otherwise H-saturated Si(110) surface, band of the Si-H stretch of SiH3 bonded to Si (2 modes per cell) at the reacting site after the step Si2H6(g) → Si2H5* + H* (at two bonded surface atoms (bare Si and bare Si)), 1.3 nm² cell; PBEsol (remark: not checked against measurements; the product may have lower forms; rough, from few k-points); sum of the two in-plane components of the infrared intensity per cell: 120 km/mol
α-cristobalite SiO2(101) with 4.9 single silanols per nm², band of the skeletal bend at CH bonded to two C and Hf (the lower in wavenumber of 2 such; 2 modes per cell) at the reacting site after the step O-H* + Hf(MeCp)2Me(OMe) → O-Hf(MeCp)2(OMe)* + CH4, 1.6 nm² cell; r2SCAN+rVV10 (remark: not checked against measurements; the product may have lower forms); absolute IR intensity A per cell (E-field perpendicular to the surface): 0.3 km/mol
β-Si₃N₄(0001) with 6.0 NH₂/nm² and 6.0 NH/nm², band of the antisymmetric N-H stretch of hydrogen-bonded NH2 bonded to two Si (one mode per cell) at the reacting site after the step N-MoF5* + NH3 → N-MoF4(NH2)* + HF (earlier: MoF6 binds at N-H and loses F as HF; one surface proton had also moved), 1.5 nm² cell; PBEsol (remark: not checked against measurements; the product may have lower forms; rough, from few k-points); sum of the two in-plane components of the infrared intensity per cell: 760 km/mol